{"compound": "HfRhSr2O6", "space_group": "C2/m, No. 12", "method": "DFT-r2SCAN", "ωp [eV]": 1.85, "root mean square (RMS) electron velocity on the Fermi surface [×10⁵ m/s]": 2.12, "figure of merit ρ0λ [×10⁻¹⁶ Ω m²]": 32.0, "lowest plasma frequency ωp [eV]": 1.81, "largest intraband plasma frequency [eV]": 1.89, "ρλ product along the best axis [×10⁻¹⁶ Ω m²]": 31.2}
{"compound": "ZnIr2Rh6", "space_group": "C2/m, No. 12", "method": "DFT-r2SCAN", "ωp [eV]": 3.82, "root mean square (RMS) electron velocity on the Fermi surface [×10⁵ m/s]": 2.54, "figure of merit ρ0λ [×10⁻¹⁶ Ω m²]": 9.37, "lowest plasma frequency ωp [eV]": 3.68, "largest intraband plasma frequency [eV]": 3.94, "ρλ product along the best axis [×10⁻¹⁶ Ω m²]": 9.08}
{"compound": "AlPr3N", "space_group": "Pm-3m, No. 221", "method": "r2SCAN+rVV10", "ωp [eV]": 3.30, "root mean square (RMS) electron velocity on the Fermi surface [×10⁵ m/s]": 5.50, "figure of merit ρ0λ [×10⁻¹⁶ Ω m²]": 24.9}
{"compound": "Zn3PdLa2Ge4", "space_group": "P-4m2, No. 115", "method": "DFT-r2SCAN", "ωp [eV]": 4.09, "root mean square (RMS) electron velocity on the Fermi surface [×10⁵ m/s]": 6.23, "figure of merit ρ0λ [×10⁻¹⁶ Ω m²]": 21.5, "lowest plasma frequency ωp [eV]": 2.10, "largest intraband plasma frequency [eV]": 4.79, "ρλ product along the best axis [×10⁻¹⁶ Ω m²]": 16.6}
{"compound": "PtFeNb6", "space_group": "Pm-3, No. 200", "method": "DFT-r2SCAN", "ωp [eV]": 2.48, "root mean square (RMS) electron velocity on the Fermi surface [×10⁵ m/s]": 2.45, "figure of merit ρ0λ [×10⁻¹⁶ Ω m²]": 21.1}
{"compound": "In3PtRh2La3", "space_group": "P-62m, No. 189", "method": "DFT-r2SCAN", "ωp [eV]": 3.21, "root mean square (RMS) electron velocity on the Fermi surface [×10⁵ m/s]": 4.19, "figure of merit ρ0λ [×10⁻¹⁶ Ω m²]": 21.3, "lowest plasma frequency ωp [eV]": 2.38, "largest intraband plasma frequency [eV]": 4.44, "ρλ product along the best axis [×10⁻¹⁶ Ω m²]": 11.7}
{"compound": "FeTi3C", "space_group": "Cmcm, No. 63", "method": "DFT-r2SCAN", "ωp [eV]": 1.57, "root mean square (RMS) electron velocity on the Fermi surface [×10⁵ m/s]": 1.49, "figure of merit ρ0λ [×10⁻¹⁶ Ω m²]": 32.2, "lowest plasma frequency ωp [eV]": 1.40, "largest intraband plasma frequency [eV]": 1.75, "ρλ product along the best axis [×10⁻¹⁶ Ω m²]": 25.9}
{"compound": "BiInZr4N2", "space_group": "P-6m2, No. 187", "method": "DFT-r2SCAN", "ωp [eV]": 4.41, "root mean square (RMS) electron velocity on the Fermi surface [×10⁵ m/s]": 4.82, "figure of merit ρ0λ [×10⁻¹⁶ Ω m²]": 13.1, "lowest plasma frequency ωp [eV]": 2.18, "largest intraband plasma frequency [eV]": 5.18, "ρλ product along the best axis [×10⁻¹⁶ Ω m²]": 9.54}
{"compound": "InRhMg3", "space_group": "C2/m, No. 12", "method": "DFT-r2SCAN", "ωp [eV]": 4.14, "root mean square (RMS) electron velocity on the Fermi surface [×10⁵ m/s]": 5.59, "figure of merit ρ0λ [×10⁻¹⁶ Ω m²]": 17.3, "lowest plasma frequency ωp [eV]": 3.50, "largest intraband plasma frequency [eV]": 4.65, "ρλ product along the best axis [×10⁻¹⁶ Ω m²]": 13.9}
{"compound": "Bi2YO4Te", "space_group": "P4/mmm, No. 123", "method": "DFT-r2SCAN", "ωp [eV]": 3.17, "root mean square (RMS) electron velocity on the Fermi surface [×10⁵ m/s]": 7.62, "figure of merit ρ0λ [×10⁻¹⁶ Ω m²]": 37.8, "lowest plasma frequency ωp [eV]": 0.31, "largest intraband plasma frequency [eV]": 3.88, "ρλ product along the best axis [×10⁻¹⁶ Ω m²]": 25.3}
{"compound": "Ni4CaAsP2", "space_group": "P4/mmm, No. 123", "method": "DFT-r2SCAN", "ωp [eV]": 4.55, "root mean square (RMS) electron velocity on the Fermi surface [×10⁵ m/s]": 4.35, "figure of merit ρ0λ [×10⁻¹⁶ Ω m²]": 10.6, "lowest plasma frequency ωp [eV]": 3.80, "largest intraband plasma frequency [eV]": 4.88, "ρλ product along the best axis [×10⁻¹⁶ Ω m²]": 9.39}
{"compound": "Ag3PtPd4", "space_group": "C2/m, No. 12", "method": "DFT-r2SCAN", "ωp [eV]": 4.88, "root mean square (RMS) electron velocity on the Fermi surface [×10⁵ m/s]": 3.77, "figure of merit ρ0λ [×10⁻¹⁶ Ω m²]": 9.68, "lowest plasma frequency ωp [eV]": 4.56, "largest intraband plasma frequency [eV]": 5.11, "ρλ product along the best axis [×10⁻¹⁶ Ω m²]": 8.67}
{"compound": "GaIr2Mg2", "space_group": "Immm, No. 71", "method": "DFT-r2SCAN", "ωp [eV]": 4.39, "root mean square (RMS) electron velocity on the Fermi surface [×10⁵ m/s]": 6.20, "figure of merit ρ0λ [×10⁻¹⁶ Ω m²]": 17.4, "lowest plasma frequency ωp [eV]": 3.11, "largest intraband plasma frequency [eV]": 5.54, "ρλ product along the best axis [×10⁻¹⁶ Ω m²]": 13.3}
{"compound": "Zn5Cu5Mg2", "space_group": "Pmmm, No. 47", "method": "DFT-r2SCAN", "ωp [eV]": 6.89, "root mean square (RMS) electron velocity on the Fermi surface [×10⁵ m/s]": 8.88, "figure of merit ρ0λ [×10⁻¹⁶ Ω m²]": 9.72, "lowest plasma frequency ωp [eV]": 6.32, "largest intraband plasma frequency [eV]": 7.76, "ρλ product along the best axis [×10⁻¹⁶ Ω m²]": 8.29}
{"compound": "Fe7Zr2", "space_group": "C2/m, No. 12", "method": "DFT-r2SCAN", "ωp [eV]": 2.98, "root mean square (RMS) electron velocity on the Fermi surface [×10⁵ m/s]": 2.84, "figure of merit ρ0λ [×10⁻¹⁶ Ω m²]": 18.4, "lowest plasma frequency ωp [eV]": 2.76, "largest intraband plasma frequency [eV]": 3.13, "ρλ product along the best axis [×10⁻¹⁶ Ω m²]": 17.0}
{"compound": "Sc2NiZn", "space_group": "P4/mmm", "method": "DFT-r2SCAN", "ωp [eV]": 4.92, "root mean square (RMS) electron velocity on the Fermi surface [×10⁵ m/s]": 5.15, "figure of merit ρ0λ [×10⁻¹⁶ Ω m²]": 10.7, "lowest plasma frequency ωp [eV]": 4.38, "largest intraband plasma frequency [eV]": 5.17, "ρλ product along the best axis [×10⁻¹⁶ Ω m²]": 9.85}
{"compound": "VWSb", "space_group": "I4/mmm", "method": "r2SCAN+rVV10", "ωp [eV]": 2.67, "root mean square (RMS) electron velocity on the Fermi surface [×10⁵ m/s]": 3.63, "figure of merit ρ0λ [×10⁻¹⁶ Ω m²]": 26.4, "lowest plasma frequency ωp [eV]": 0.60, "largest intraband plasma frequency [eV]": 3.24, "ρλ product along the best axis [×10⁻¹⁶ Ω m²]": 18.0}
{"compound": "ScZnSn2", "space_group": "P4/mmm", "method": "DFT-r2SCAN", "ωp [eV]": 6.74, "root mean square (RMS) electron velocity on the Fermi surface [×10⁵ m/s]": 9.12, "figure of merit ρ0λ [×10⁻¹⁶ Ω m²]": 10.7, "lowest plasma frequency ωp [eV]": 5.93, "largest intraband plasma frequency [eV]": 7.11, "ρλ product along the best axis [×10⁻¹⁶ Ω m²]": 9.74}
{"compound": "ScZn4", "space_group": "I4/mmm", "method": "DFT-r2SCAN", "ωp [eV]": 6.65, "root mean square (RMS) electron velocity on the Fermi surface [×10⁵ m/s]": 7.52, "figure of merit ρ0λ [×10⁻¹⁶ Ω m²]": 8.77, "lowest plasma frequency ωp [eV]": 5.74, "largest intraband plasma frequency [eV]": 7.05, "ρλ product along the best axis [×10⁻¹⁶ Ω m²]": 7.81}
{"compound": "Ni4FeY", "space_group": "Cmmm, No. 65", "method": "DFT-r2SCAN", "ωp [eV]": 4.19, "root mean square (RMS) electron velocity on the Fermi surface [×10⁵ m/s]": 4.33, "figure of merit ρ0λ [×10⁻¹⁶ Ω m²]": 13.9, "lowest plasma frequency ωp [eV]": 4.17, "largest intraband plasma frequency [eV]": 4.23, "ρλ product along the best axis [×10⁻¹⁶ Ω m²]": 13.6}
{"compound": "InTi2N", "space_group": "P63/mmc, No. 194", "method": "DFT-r2SCAN", "ωp [eV]": 3.30, "root mean square (RMS) electron velocity on the Fermi surface [×10⁵ m/s]": 3.30, "figure of merit ρ0λ [×10⁻¹⁶ Ω m²]": 17.4, "lowest plasma frequency ωp [eV]": 3.13, "largest intraband plasma frequency [eV]": 3.38, "ρλ product along the best axis [×10⁻¹⁶ Ω m²]": 16.2}
{"compound": "Rh2Mg3", "space_group": "P4/mbm, No. 127", "method": "DFT-r2SCAN", "ωp [eV]": 2.66, "root mean square (RMS) electron velocity on the Fermi surface [×10⁵ m/s]": 4.80, "figure of merit ρ0λ [×10⁻¹⁶ Ω m²]": 37.9, "lowest plasma frequency ωp [eV]": 1.90, "largest intraband plasma frequency [eV]": 3.75, "ρλ product along the best axis [×10⁻¹⁶ Ω m²]": 20.4}
{"compound": "Al7Mg12Sr2", "space_group": "P-3, No. 147", "method": "DFT-r2SCAN", "ωp [eV]": 4.56, "root mean square (RMS) electron velocity on the Fermi surface [×10⁵ m/s]": 6.96, "figure of merit ρ0λ [×10⁻¹⁶ Ω m²]": 18.3, "lowest plasma frequency ωp [eV]": 3.93, "largest intraband plasma frequency [eV]": 5.61, "ρλ product along the best axis [×10⁻¹⁶ Ω m²]": 12.7}
{"compound": "AgSn2Bi", "space_group": "P4/mmm", "method": "r2SCAN+rVV10", "ωp [eV]": 8.25, "root mean square (RMS) electron velocity on the Fermi surface [×10⁵ m/s]": 11.0, "figure of merit ρ0λ [×10⁻¹⁶ Ω m²]": 8.54, "lowest plasma frequency ωp [eV]": 6.91, "largest intraband plasma frequency [eV]": 8.84, "ρλ product along the best axis [×10⁻¹⁶ Ω m²]": 7.67}
{"compound": "AlCuYb", "space_group": "P-62m, No. 189", "method": "DFT-r2SCAN", "ωp [eV]": 3.54, "root mean square (RMS) electron velocity on the Fermi surface [×10⁵ m/s]": 2.99, "figure of merit ρ0λ [×10⁻¹⁶ Ω m²]": 13.0, "lowest plasma frequency ωp [eV]": 3.16, "largest intraband plasma frequency [eV]": 4.19, "ρλ product along the best axis [×10⁻¹⁶ Ω m²]": 9.79}
{"compound": "Hg2SiF5", "space_group": "Cm, No. 8", "method": "r2SCAN+rVV10", "ωp [eV]": 3.49, "root mean square (RMS) electron velocity on the Fermi surface [×10⁵ m/s]": 13.1, "figure of merit ρ0λ [×10⁻¹⁶ Ω m²]": 52.6, "lowest plasma frequency ωp [eV]": 0.11, "largest intraband plasma frequency [eV]": 6.03, "ρλ product along the best axis [×10⁻¹⁶ Ω m²]": 17.6}
{"compound": "Ga3Ag5Ca2", "space_group": "Cmc21, No. 36", "method": "DFT-r2SCAN", "ωp [eV]": 3.61, "root mean square (RMS) electron velocity on the Fermi surface [×10⁵ m/s]": 5.27, "figure of merit ρ0λ [×10⁻¹⁶ Ω m²]": 21.2, "lowest plasma frequency ωp [eV]": 2.52, "largest intraband plasma frequency [eV]": 4.48, "ρλ product along the best axis [×10⁻¹⁶ Ω m²]": 14.4}
{"compound": "Ga2Mg4Y", "space_group": "P42/mnm, No. 136", "method": "DFT-r2SCAN", "ωp [eV]": 4.03, "root mean square (RMS) electron velocity on the Fermi surface [×10⁵ m/s]": 5.62, "figure of merit ρ0λ [×10⁻¹⁶ Ω m²]": 18.2, "lowest plasma frequency ωp [eV]": 3.98, "largest intraband plasma frequency [eV]": 4.12, "ρλ product along the best axis [×10⁻¹⁶ Ω m²]": 17.3}
{"compound": "Li2AgZnF8", "space_group": "Cmmm", "method": "DFT-r2SCAN", "ωp [eV]": 1.47, "root mean square (RMS) electron velocity on the Fermi surface [×10⁵ m/s]": 1.75, "figure of merit ρ0λ [×10⁻¹⁶ Ω m²]": 43.1, "lowest plasma frequency ωp [eV]": 0.13, "largest intraband plasma frequency [eV]": 2.54, "ρλ product along the best axis [×10⁻¹⁶ Ω m²]": 14.5}
{"compound": "CaIrPN", "space_group": "P4/nmm", "method": "DFT-r2SCAN", "ωp [eV]": 3.17, "root mean square (RMS) electron velocity on the Fermi surface [×10⁵ m/s]": 6.14, "figure of merit ρ0λ [×10⁻¹⁶ Ω m²]": 30.6, "lowest plasma frequency ωp [eV]": 2.31, "largest intraband plasma frequency [eV]": 3.53, "ρλ product along the best axis [×10⁻¹⁶ Ω m²]": 24.5}
{"compound": "GaZrAu2", "space_group": "Fm-3m, No. 225", "method": "DFT-r2SCAN", "ωp [eV]": 5.68, "root mean square (RMS) electron velocity on the Fermi surface [×10⁵ m/s]": 8.66, "figure of merit ρ0λ [×10⁻¹⁶ Ω m²]": 13.3}
{"compound": "AuIr2La2", "space_group": "Immm, No. 71", "method": "DFT-r2SCAN", "ωp [eV]": 3.72, "root mean square (RMS) electron velocity on the Fermi surface [×10⁵ m/s]": 4.50, "figure of merit ρ0λ [×10⁻¹⁶ Ω m²]": 17.6, "lowest plasma frequency ωp [eV]": 3.34, "largest intraband plasma frequency [eV]": 3.98, "ρλ product along the best axis [×10⁻¹⁶ Ω m²]": 15.7}